Computed values

With DFT (r2SCAN), we obtain for an O interstitial in orthorhombic ZrSi2 (Cmcm) (H2O/H2 atmosphere at 1 bar per gas, in the absence of compound formation) (remark: not checked against measurements) a log₁₀ solubility of O (O/host atomic ratio) at 100 °C of -13.7, a log₁₀ solubility of O (O/host atomic ratio) at 400 °C of -8.6 and a log₁₀ solubility of O (O/host atomic ratio) at 800 °C of -6.1.
With rev-vdW-DF2, we obtain for Sc(N(CH3)2) adsorbed on Sc/Si-terminated ScSi(010) (axes c < a < b) a Bader charge on the adsorbate (net) of -0.07 e, an adsorption-induced work function change at a coverage of one adsorbate per 1.16 nm² of 0.06 eV and a highest harmonic wavenumber of the adsorbate of 2970 cm^-1.
With ωB97M-V/C-PCM//B3LYP-D4, we obtain for the aqueous cleavage of the Si-O bond of Si(CH3)(OH)2-OSiH3 (a cluster model of a low-k organosilicate) by OH⁻ (6 further explicit waters, etchant at 1 mol/L, associative path) (remark: this method missed its lab check; the change with temperature is unreliable) a per-bond log10 TST rate (rate in s⁻¹) for 1 M etchant at T = 80 °C of 4.2.
Calculations on the reaction Hf(C2H5)2* + F* + Zn(C2H5)2(g) → Hf(C2H5)3* + ZnF(C2H5)(g) at a top Hf atom (originally bonded to 6 F) on amorphous HfOF2 model (1.39 nm² surface cell) with HSE06-D3(BJ)//r²SCAN+rVV10 (remark: not checked against measurements; one site of one small amorphous model) yield an energy change on ligand uptake of 1.45 eV.